antifluorite dimagnesium carbide / DD-r²SCANH / calculated smallest valence-to-conduction band gap at the same k-point: 2.571 eV
PbBi2O6 (P-31m) / PBEsol+U / calculated smallest valence-to-conduction band gap at the same k-point: 1.035 eV